Calculated properties

formula; symmetry; method; result
tantalum ruthenium gallium boride (Ta2Ru5GaB2); P4/mbm; r²SCAN; "mean Ta Bader volume 12.8 Å³; mean Ru Bader volume 15.3 Å³; mean Ga Bader volume 11.2 Å³; mean B Bader volume 7.1 Å³"
Nb2Ti4C3P3; C2/c; r²SCAN; "mean Ti Bader volume 8.7 Å³; mean Nb Bader volume 12.0 Å³; mean C Bader volume 13.0 Å³; mean P Bader volume 19.1 Å³"
half-Heusler CoTiAs; -; r²SCAN; "mean Ti Bader volume 10.0 Å³; mean Co Bader volume 13.4 Å³; mean As Bader volume 19.8 Å³"
C8H5FO4; P2_1/m; r2SCAN+rVV10; "mean C Bader volume 8.4 Å³; mean H Bader volume 4.3 Å³; mean O Bader volume 18.0 Å³; mean F Bader volume 14.9 Å³"
AuFr2SbCl6; Fm-3m; r2SCAN+rVV10; "mean Fr Bader volume 41.5 Å³; mean Au Bader volume 20.9 Å³; mean Sb Bader volume 18.5 Å³; mean Cl Bader volume 29.9 Å³"
molybdenum ruthenium boride (Mo2Ru6B); Fm-3m; r²SCAN; "mean Mo Bader volume 13.4 Å³; mean Ru Bader volume 14.5 Å³; mean B Bader volume 5.7 Å³"
Sc2TiCo2 intermetallic; Immm; r²SCAN; "mean Sc Bader volume 11.8 Å³; mean Ti Bader volume 14.5 Å³; mean Co Bader volume 21.9 Å³"
Y3IrSn2 intermetallic; Pnma; r²SCAN; "mean Y Bader volume 17.7 Å³; mean Ir Bader volume 29.4 Å³; mean Sn Bader volume 37.3 Å³"
nickel tin antimonide (Ni12SnSb3); P4/mmm; r²SCAN; "mean Ni Bader volume 11.5 Å³; mean Sn Bader volume 14.9 Å³; mean Sb Bader volume 16.2 Å³"
Ru2NbGa; P4/mmm; r²SCAN; "mean Ru Bader volume 17.2 Å³; mean Nb Bader volume 12.3 Å³; mean Ga Bader volume 11.9 Å³"
VMoGaC; P63mc; r²SCAN; "mean V Bader volume 9.5 Å³; mean Mo Bader volume 13.7 Å³; mean Ga Bader volume 17.0 Å³; mean C Bader volume 9.9 Å³"
Ti2Mn3Al intermetallic; P6_3/mmc; r²SCAN; "mean Ti Bader volume 11.9 Å³; mean Mn Bader volume 17.2 Å³; mean Al Bader volume 12.4 Å³"
CuLaSrSe2S; Cmcm; r2SCAN+rVV10; "mean Sr Bader volume 19.4 Å³; mean La Bader volume 20.7 Å³; mean Cu Bader volume 14.8 Å³; mean Se Bader volume 33.2 Å³; mean S Bader volume 27.5 Å³"
La6AsTe3S2; C2/m; r2SCAN+rVV10; "mean La Bader volume 23.9 Å³; mean As Bader volume 34.3 Å³; mean Te Bader volume 41.7 Å³; mean S Bader volume 29.1 Å³"
Ti4Ni3Cu intermetallic; P2; r²SCAN; "mean Ti Bader volume 10.5 Å³; mean Ni Bader volume 16.9 Å³; mean Cu Bader volume 16.3 Å³"
copper magnesium nickel oxide (CuMg30NiO32); P4/mmm; r2SCAN+U; "mean Cu Bader volume 8.7 Å³; mean Mg Bader volume 4.4 Å³; mean Ni Bader volume 8.7 Å³; mean O Bader volume 13.9 Å³"
MgIn5 intermetallic; P-6m2; r²SCAN; "mean Mg Bader volume 10.3 Å³; mean In Bader volume 28.5 Å³"
ZnCdAsBr; R3m; r2SCAN+rVV10; "mean Cd Bader volume 23.1 Å³; mean Zn Bader volume 17.6 Å³; mean As Bader volume 31.3 Å³; mean Br Bader volume 35.9 Å³"
barium ruthenium nitride (BaRuN3); Cmcm; r²SCAN; "mean Ba Bader volume 24.6 Å³; mean Ru Bader volume 16.4 Å³; mean N Bader volume 13.0 Å³"
La4Pd12Zn intermetallic; Im-3m; r²SCAN; "mean La Bader volume 19.1 Å³; mean Pd Bader volume 19.0 Å³; mean Zn Bader volume 12.4 Å³"
SrAuAl2 intermetallic; Cmcm; r²SCAN; "mean Sr Bader volume 20.3 Å³; mean Au Bader volume 37.9 Å³; mean Al Bader volume 16.9 Å³"
Ca2MgCu; Cmcm; r²SCAN; "mean Ca Bader volume 17.8 Å³; mean Mg Bader volume 31.0 Å³; mean Cu Bader volume 41.5 Å³"
Sc8PtAu2 intermetallic; C2/m; r²SCAN; "mean Sc Bader volume 14.0 Å³; mean Pt Bader volume 43.1 Å³; mean Au Bader volume 40.1 Å³"
Zr4CuSnC2; P-6m2; r²SCAN; "mean Zr Bader volume 14.0 Å³; mean Cu Bader volume 21.8 Å³; mean Sn Bader volume 28.6 Å³; mean C Bader volume 14.8 Å³"